Computed values

At the r2SCAN meta-GGA level, a (010)-oriented surface of Sc₃Mn₂PdGe₃ [Amm2, no. 38] (thickness t = 22.5 Å) (remark: not the ground state) shows a density of states within about 0.2 eV of the Fermi level of 0.431 states/eV per atom, a spin polarisation near the Fermi level of 15.91 % and a largest spin moment on one atom of 4.110 μB.